Simulation summary

Calculations on Ge on Ga's site next to Mg on Ga's site in wurtzite GaN in P63mc (charge 0, C1 symmetry, local vibrational mode: the 4th highest of 4, in a phonon gap) with DFT (r2SCAN) yield a fraction of the mode's kinetic energy localized on the defect's Mg atom of 0.38, a normalized kinetic energy distribution (KED) weight of the Ga atom contributing most to the mode out of 4 nearby of 0.09, a fractional contribution of a nearby gallium atom to the kinetic energy of the mode (2nd highest of 4 such contributions) of 0.08, a fractional contribution of a nearby gallium atom to the kinetic energy of the mode (3rd highest of 4 such contributions) of 0.07, a fraction of the mode's kinetic energy on a nearby Ge atom of 0.04 and a fraction of the mode's kinetic energy on a nearby Ga atom (4th largest contribution among 4 such atoms) of 0.03.